Computed values

B1 magnesia, Sc substituting for Mg (ScMg), net charge +1 e by DFT-r2SCAN -> ⟨q<sub>Bader</sub>⟩ over 6 O atoms at 2.1 Å from the defect centre -1.60 e, ⟨q<sub>Bader</sub>⟩ over 10 Mg atoms at 3.0 Å from the defect centre 1.67 e
amorphous In-Ga oxide (In:Ga = 1:5), O atom (bonded to 1 In and 2 Ga at 1.81 to 2.38 Å), defect-free, quenched sample 3 by LAK on r²SCAN geometries (remark: such values missed their lab check; a learned potential made the glass) -> nuclear quadrupole coupling constant C_Q of ¹⁷O 4.88 MHz
gallium(III) arsenide (GaAs) in F-43m, cubic, Ga on As's site at the Ga core of the perfect 60° dislocation, Burgers vector 1/2⟨110⟩, line along ⟨110⟩, glide plane (111), core structure: glide set, with a 5/7 ring and a single period, one defect per 16.0 Å of line by DFT-r2SCAN (remark: this method missed its lab check in Si) -> defect–dislocation binding energy for q = 0, positive for attraction 1.12 eV
clean β-Ga<sub>2</sub>O<sub>3</sub>(010) surface, surface Ga atom (bonded to 3 O, and to C of the adsorbate; 0.3 Å above the adsorbate-free surface's top heavy atom) beside reacted AlMe2(OiPr) (split into C4H10AlO (on Ga and O) and CH3 (on Ga)), areal coverage of 0.73 per square nanometer by HSE06 ΔSCF on r²SCAN+rVV10 geometries (remark: its lab check passed, but had no case like this; the surface is metastable, as it has a lower form; its calibration, in a metal, may not carry over; other products may be lower) -> binding energy E<sub>b</sub> of the gallium 2p3/2 level with respect to the vacuum level of the surface without adsorbates (calibrated to one measured line) 1123.15 eV
the aqueous cleavage of the Si-N bond of Si(CH3)(OH)2-NHSiH3 (a cluster model of SiCN) by H2F3⁻, 3 further explicit waters, etchant at 1 mol/L, associative path by PBE0-D3(BJ)/SMD//B3LYP-D4 (remark: this method missed its lab check) -> ΔG(separated reactants → reactant complex) at 25 °C 11.8 kJ/mol, Gibbs free energy change at 25 °C from the separated reactants to transition state 1 (Si-F bond-forming step) 61.3 kJ/mol, ΔG(separated reactants → intermediate adduct) at 25 °C 10.3 kJ/mol, Gibbs free energy change from the separated reactants to the product complex at 25 °C -31.8 kJ/mol
Si3H8 adsorbed on Co/Si-terminated CoSi(100) precovered with 3.4 CH2CHCH2 per nm², 1.17 nm² cell by RPBE//rev-vdW-DF2 (remark: the same calculation in rev-vdW-DF2 missed its lab check on clean surfaces; the layer rearranges into a higher form than its reference, and a lower one may exist; it may split as it lands) -> ΔE<sub>ads</sub> (negative for stable adsorption) 0.35 eV
low-density a-InGaZnO<sub>4</sub> model with ρ = 4.75 g·cm⁻³, Zn atom (neighbours O at 1.91, 1.94, 2.02 and 2.12 Å; nearest metal Ga at 2.81 Å; 6.9 Å from the defect) at an O vacancy holding one H (charge 0; as H on metal; the missing O was bonded to 1 Ga and 2 Zn; nearest metals Ga at 1.7 Å, Zn at 2.8 Å, Zn at 2.8 Å, In at 3.0 Å and In at 3.6 Å) by HSE06 on r²SCAN geometries (remark: not checked against measurements; a learned potential made the glass; the isotropic part lacks core polarization; this form is never the stable one in HSE06) -> Fermi contact term a<sub>iso</sub> for ⁶⁷Zn 17.3 MHz, principal ⁶⁷Zn hyperfine coupling constant of smallest magnitude 16.0 MHz, intermediate-magnitude ⁶⁷Zn A-tensor principal component 16.6 MHz, zinc-67 principal hyperfine parameter A of largest magnitude 19.2 MHz
CH<sub>3</sub>O adsorbed on the (111) face of iridium with an existing adlayer of 1.9 acac/nm², 1.61 nm² cell, acac: acetylacetonate by r²SCAN+rVV10//rev-vdW-DF2 (remark: the same calculation in rev-vdW-DF2 missed its lab check on clean surfaces) -> reaction energy to form it from the gases CH<sub>4</sub>, H<sub>2</sub>O and H<sub>2</sub> 0.97 eV
aqueous reaction SiF3(CH=CH2) + H2O → CH2(=CH2) + SiF3(OH), undissociated species, c = 1 mol/L, pure H2O as implicit solvent only by LC-ωPBE-D3(BJ)/SMD//B3LYP-D4 (remark: checked against only a few measurements) -> ΔG of reaction (25 °C) -87.1 kJ/mol
monoclinic (P21/c) ZrO2 with Sc on 3.12% of the cation sites and H on 1.56% of the anion sites, stress-free, one quasi-random Zr31ScO63H cell by DFT-PBEsol (remark: not checked against measurements) -> ΔE relative to the polar Pca2_1 phase -54.3 meV per formula unit
a-InGaZnO (In:Ga:Zn = 1:4:1), In atom (bonded to 6 O at 2.12 to 2.24 Å), pristine structure from quench run 8 by r²SCAN with semicore states (remark: such values missed their lab check, which had only other elements; a learned potential made the glass) -> C_Q (e²qQ/h) of ¹¹⁵In -67 MHz
α-cristobalite SiO<sub>2</sub>(101) with a single-silanol density of 4.9 nm⁻², band of the antisymmetric N-C stretch of CH3 bonded to N (mixed with the rock of CH3 bonded to N; 2 modes per cell) at the reacting site after the step O-SiMe3* + SiH(NMe2)3 → O-SiH(NMe2)2* + SiMe3(NMe2) (earlier: SiMe3(NMe2) binds at O-H and loses NMe2 as HNMe2), simulation cell of 1.6 nm² by rev-vdW-DF2 (remark: such values missed their lab check in r2SCAN+rVV10; the product may have lower forms) -> intensity-weighted mean harmonic frequency 1166 cm-1